Task: estimate the DFT-PBEsol result for rhombohedral BaCdO2 [R-3m].
Answer: θD from the mean sound velocity 200.4 K